Simulation summary

When an O atom (of a hydroxyl; neighbours Zn at 1.96 Å (which has 4 O), In at 2.13 Å (5 O); H at 0.979 Å; 0.98 Å from the defect) at interstitial H (charge +1; as a hydroxyl; nearest metals Zn at 2.3 Å, In at 2.5 Å, Zn at 2.6 Å, In at 2.7 Å and Zn at 3.2 Å) in amorphous mixed oxide of indium, gallium and zinc in the atomic proportions 1:1:2 is calculated with r²SCAN with half a core hole (remark: such values missed their lab check; a learned potential made the glass), the ΔE$_{onset}$ (O K-edge XAS, relative to the same atom without the defect) is 2.22 eV and the change in oxygen K-edge X-ray absorption centroid energy from that of the same atom without the defect is 1.71 eV.
When an O atom (of a hydroxyl; neighbours In at 2.22 Å (which has 6 O), In at 2.25 Å (6 O), Zn at 2.32 Å (5 O); H at 0.976 Å; 0.98 Å from the defect) at interstitial H (charge +1; as a hydroxyl; nearest metals Zn at 2.3 Å, In at 2.7 Å, In at 2.7 Å, In at 2.8 Å and Zn at 3.0 Å) in a-InGaZnO$_4$ (cooling rate 3 K/ps) is calculated with r²SCAN with a full core hole (remark: such values missed their lab check; a learned potential made the glass), the ΔE$_{onset}$ (O K-edge XAS, relative to the same atom without the defect) is 1.81 eV and the change in oxygen K-edge X-ray absorption centroid energy from that of the same atom without the defect is 0.56 eV.
When an O atom (neighbours Zn at 1.95 Å (which has 4 O), Zn at 2.01 Å (4 O), Zn at 2.01 Å (3 O), In at 2.08 Å (5 O); 2.77 Å from the defect) at an O vacancy (charge 0; the missing O was bonded to 1 In and 3 Zn; nearest metals Zn at 1.6 Å, Zn at 1.8 Å, In at 1.9 Å, Zn at 3.1 Å and Zn at 3.2 Å) in amorphous In-Zn mixed oxide with a molar In-to-Zn ratio of 1:3 is calculated with r²SCAN with a full core hole (remark: such values missed their lab check; a learned potential made the glass; it may ionize in a larger cell), the ΔE$_{onset}$ (O K-edge XAS, relative to the same atom without the defect) is -0.08 eV and the change in oxygen K-edge X-ray absorption centroid energy from that of the same atom without the defect is 0.02 eV.
When an O atom (of a hydroxyl; neighbours In at 2.27 Å (which has 6 O), In at 2.28 Å (6 O), In at 2.62 Å (6 O); H at 0.972 Å; 0.97 Å from the defect) at interstitial H (charge +1; as a hydroxyl; nearest metals In at 2.6 Å, In at 2.6 Å, In at 3.0 Å, Ga at 3.2 Å and In at 3.8 Å) in amorphous mixed oxide of indium, gallium and zinc in the atomic proportions 3:1:1 is calculated with r²SCAN with half a core hole (remark: such values missed their lab check; a learned potential made the glass), the ΔE$_{onset}$ (O K-edge XAS, relative to the same atom without the defect) is 2.10 eV and the change in oxygen K-edge X-ray absorption centroid energy from that of the same atom without the defect is 1.28 eV.
When an O atom (of a hydroxyl; neighbours Ga at 1.88 Å (which has 4 O), Zn at 2.05 Å (5 O), Zn at 2.24 Å (5 O); H at 1.010 Å; 1.01 Å from the defect) at interstitial H (charge +1; as a hydroxyl; nearest metals Zn at 2.3 Å, Ga at 2.4 Å, Ga at 2.7 Å, Zn at 2.8 Å and Zn at 3.2 Å) in amorphous mixed oxide of indium, gallium and zinc in the atomic proportions 1:1:4 is calculated with r²SCAN with half a core hole (remark: such values missed their lab check; a learned potential made the glass; includes a lasting rearrangement of the glass), the ΔE$_{onset}$ (O K-edge XAS, relative to the same atom without the defect) is 1.88 eV and the change in oxygen K-edge X-ray absorption centroid energy from that of the same atom without the defect is 1.50 eV.
When an O atom (of a hydroxyl; neighbours Ga at 1.90 Å (which has 5 O), Ga at 2.01 Å (6 O); H at 0.969 Å; 0.97 Å from the defect) at interstitial H (charge +1; as a hydroxyl; nearest metals Ga at 2.3 Å, Ga at 2.6 Å, Ga at 2.7 Å, Ga at 2.8 Å and Ga at 2.9 Å) in Ga$_2$O$_3$ in the amorphous phase is calculated with r²SCAN with a full core hole (remark: such values missed their lab check; a learned potential made the glass; includes a lasting rearrangement of the glass), the ΔE$_{onset}$ (O K-edge XAS, relative to the same atom without the defect) is 1.48 eV and the change in oxygen K-edge X-ray absorption centroid energy from that of the same atom without the defect is 0.57 eV.
We ran LAK with a full core hole on r²SCAN geometries on an O atom (neighbours Ga at 1.86 Å (which has 4 O), Zn at 2.03 Å (4 O), Zn at 2.07 Å (4 O), In at 2.30 Å (4 O); 2.62 Å from the defect) at an O vacancy (charge 0; the missing O was bonded to 1 In, 1 Ga and 2 Zn; nearest metals Ga at 1.6 Å, In at 1.7 Å, Zn at 2.4 Å, Zn at 2.5 Å and Zn at 3.5 Å) in amorphous mixed oxide of indium, gallium and zinc in the atomic proportions 4:1:1 (remark: such values missed their lab check; a learned potential made the glass) and found that its ΔE$_{onset}$ (O K-edge XAS, relative to the same atom without the defect) is 0.02 eV and its change in oxygen K-edge X-ray absorption centroid energy from that of the same atom without the defect is 0.18 eV.
When an O atom (neighbours Zn at 2.00 Å (which has 4 O), In at 2.09 Å (5 O), In at 2.20 Å (5 O), In at 2.45 Å (6 O); 2.23 Å from the defect) at an O vacancy (charge +2; the missing O was bonded to 2 In, 1 Ga and 1 Zn; nearest metals Zn at 2.0 Å, In at 2.3 Å, In at 2.4 Å, Ga at 2.5 Å and Ga at 2.7 Å) in amorphous mixed oxide of indium, gallium and zinc in the atomic proportions 4:2:3 is calculated with r²SCAN with half a core hole (remark: such values missed their lab check; a learned potential made the glass), the ΔE$_{onset}$ (O K-edge XAS, relative to the same atom without the defect) is -0.11 eV and the change in oxygen K-edge X-ray absorption centroid energy from that of the same atom without the defect is -0.24 eV.